Simulation summary

the aqueous oxidation of the Si-Si bond of SiF3-SiH(SiH3)2 (a cluster model of silicon) by peracetic acid, 3 further explicit waters, etchant at 1 mol/L, multistep oxidation by ωB97M-V/SMD//B3LYP-D4 (remark: this method missed its lab check) => Gibbs energy barrier at 25 °C (largest rise from the reactants or any minimum reached first) 48.9 kJ/mol, log10 of the Eyring rate per bond in s⁻¹ (25 °C, 1 mol/L of etchant) 4.2, log10 of the second-order Eyring rate constant per bond in L mol⁻¹ s⁻¹ (25 °C, dilute limit) 4.2
silicon nitride wet-etch step in which water, aided by H3PO4, cleaves the Si-N bond of the model cluster Si(NHSiH3)3-NH2 in aqueous solution, 3 further explicit waters, etchant at 1 mol/L, an alternative to the lowest path found, associative path by r²SCAN-D4/SMD//B3LYP-D4 (remark: this method missed its lab check; ωB97M-V's Si-N barriers are far below those from measured etch rates) => Gibbs energy barrier at 25 °C (largest rise from the reactants or any minimum reached first) 40.6 kJ/mol
the aqueous cleavage of the Si-O bond of Si(OH)3-OSiH3 (a cluster model of SiO2) by H3PO4, no further explicit waters, etchant at 1 mol/L, associative path by LC-ωPBE-D3(BJ)/SMD//B3LYP-D4 (remark: this method missed its lab check) => Gibbs energy barrier at 25 °C (largest rise from the reactants or any minimum reached first) 74.5 kJ/mol, log10 of the Eyring rate per bond in s⁻¹ (25 °C, 1 mol/L of etchant) -0.3
OH⁻-induced Ge–O bond breaking in the oxidized-SiGe model compound Ge(OH)F2-OSiH3 in water, 3 further explicit waters, etchant at 1 mol/L, an alternative to the lowest path found, associative path by ωB97M-V/C-PCM//B3LYP-D4 (remark: this method missed its lab check) => Gibbs energy barrier at 25 °C (largest rise from the reactants or any minimum reached first) 57.6 kJ/mol
the aqueous oxidation of the Si-Si bond of Si(BH3⁻)(SiH3)(OH)-SiH3 (a cluster model of silicon with boron) by peracetic acid, 3 further explicit waters, etchant at 1 mol/L, one-step oxidation by ωB97M-V/C-PCM//B3LYP-D4 (remark: this method missed its lab check) => Gibbs energy barrier at 25 °C (largest rise from the reactants or any minimum reached first) 94.6 kJ/mol, log10 of the Eyring rate per bond in s⁻¹ (25 °C, 1 mol/L of etchant) -3.8
F⁻ cleavage of Si-C in SiF3-C2H5(aq), a cluster model of a low-κ film as made or after plasma, 3 further explicit waters, etchant at 1 mol/L, associative path by DLPNO-CCSD(T)/CBS//B3LYP-D4 plus ωB97M-V/SMD solvation (remark: this method missed its lab check) => Gibbs energy barrier at 25 °C (largest rise from the reactants or any minimum reached first, even off the path) 135.2 kJ/mol, log10 of the Eyring rate per bond in s⁻¹ (25 °C, 1 mol/L of etchant) -10.9
the aqueous cleavage of the Si-O bond of SiF3-OSiH3 (a cluster model of SiO2) by H2O2 (keeping its O-O bond), 3 further explicit waters, etchant at 1 mol/L, associative path by r²SCAN-D4/SMD//B3LYP-D4 (remark: this method missed its lab check) => Gibbs energy barrier at 25 °C (largest rise from the reactants or any minimum reached first) 50.2 kJ/mol, log10 of the Eyring rate per bond in s⁻¹ (25 °C, 1 mol/L of etchant) 4.0
aqueous-phase reaction of OH⁻ with SiH(SiH3)F-SiH3 (Si cluster model) that breaks the Si-Si bond, 3 further explicit waters, etchant at 1 mol/L, associative path by ωB97M-V/SMD//B3LYP-D4 (remark: this method missed its lab check) => Gibbs energy barrier at 25 °C (largest rise from the reactants or any minimum reached first) 30.0 kJ/mol, log10 of the Eyring rate per bond in s⁻¹ (25 °C, 1 mol/L of etchant) 7.5, log10 of the second-order Eyring rate constant per bond in L mol⁻¹ s⁻¹ (25 °C, dilute limit) 7.5
Ge–Si oxidation reaction between HO2⁻ and the Ge(SiH3)(OH)2–SiH3 molecular cluster model of SiGe in aqueous solution, 1 further explicit water, etchant at 1 mol/L, a second alternative to the lowest path found, multistep oxidation by LC-ωPBE-D3(BJ)/SMD//B3LYP-D4 (remark: this method missed its lab check; rough, as a constrained structure stands in for a saddle; with so few waters the barrier may be far off; ωB97M-V's barriers for Ge and SiGe are far above those from measured etch rates) => Gibbs energy barrier at 25 °C (largest rise from the reactants or any minimum reached first) 49.9 kJ/mol
oxidative attack of ClO⁻ on the Si–Si bond of the SiH2(OH)–SiH3 cluster model of Si in water, 3 further explicit waters, etchant at 1 mol/L, one-step oxidation by DLPNO-CCSD(T)/CBS//B3LYP-D4 plus ωB97M-V/SMD solvation (remark: this method missed its lab check; only the oxidant's O transfer was searched, and its Cl transfer may be much faster) => Gibbs energy barrier at 25 °C (largest rise from the reactants or any minimum reached first) 41.6 kJ/mol, log10 of the Eyring rate per bond in s⁻¹ (25 °C, 1 mol/L of etchant) 5.5
Zr–O scission reaction between H3PO4 and a water-solvated zirconium silicate cluster (ZrF3-OSi(OH)3), 3 further explicit waters, etchant at 1 mol/L, a path on which the metal first binds the new group by LC-ωPBE-D3(BJ)/SMD//B3LYP-D4 (remark: this method missed its lab check; the metal has fewer neighbors than in many solids, so may react far more easily than its film; the metal may hold too few waters; ωB97M-V's barriers on metals are below measured ones; forms with a further bridge, which can be much lower, were left out) => Gibbs energy barrier at 25 °C (largest rise from the reactants or any minimum reached first) 31.1 kJ/mol, log10 of the Eyring rate per bond in s⁻¹ (25 °C, 1 mol/L of etchant) 7.4
aqueous-phase B–O bond breaking in the BF2-OSi(OH)3 borosilicate-glass cluster model by HF and H3PO4, 3 further explicit waters, etchant at 1 mol/L, its parts already together, associative path by r²SCAN-D4/SMD//B3LYP-D4 (remark: this method missed its lab check; rough, as its top isn't a saddle) => Gibbs energy barrier at 25 °C (largest rise from the reactants or any minimum reached first) 86.1 kJ/mol, log10 of the Eyring rate per bond in s⁻¹ (25 °C, 1 mol/L of preassociated etchant) -2.3
aqueous cleavage of the Si-O bond of SiF-O at a corner of the cube Si8O12, whose other corners bear H (a cluster model of SiO2) by HF2⁻, 3 further explicit waters, etchant at 1 mol/L, associative path by PBE0-D3(BJ)/SMD//B3LYP-D4 (remark: this method missed its lab check) => Gibbs energy barrier at 25 °C (largest rise from the reactants or any minimum reached first) 58.6 kJ/mol, log10 of the Eyring rate per bond in s⁻¹ (25 °C, 1 mol/L of etchant) 2.5
H2O2/H3O⁺ oxidation of the Si-Si bond in the silicon cluster model SiH(SiH3)2-SiH3, in water, 3 further explicit waters, etchant at 1 mol/L, its parts already together, one-step oxidation by LC-ωPBE-D3(BJ)/SMD//B3LYP-D4 (remark: this method missed its lab check) => Gibbs energy barrier at 25 °C (largest rise from the reactants or any minimum reached first) 148.8 kJ/mol, log10 of the Eyring rate per bond in s⁻¹ (25 °C, 1 mol/L of preassociated etchant) -13.3
Si nitride Si-N scission by H3PO4 (Si(NH2)3-NH2 cluster, aqueous phase), no further explicit waters, etchant at 1 mol/L, an alternative to the lowest path found, associative path by ωB97M-V/C-PCM//B3LYP-D4 (remark: this method missed its lab check; ωB97M-V's Si-N barriers are far below those from measured etch rates) => Gibbs energy barrier at 25 °C (largest rise from the reactants or any minimum reached first) 26.2 kJ/mol
Si(OH)2F–OSi(OH)3 + H2O (aqueous Si–O cleavage, SiO2 cluster model), 2 further explicit waters, in pure water, an alternative to the lowest path found, associative path by ωB97M-V/SMD//B3LYP-D4 (remark: this method missed its lab check) => Gibbs energy barrier at 25 °C (largest rise from the reactants or any minimum reached first) 59.0 kJ/mol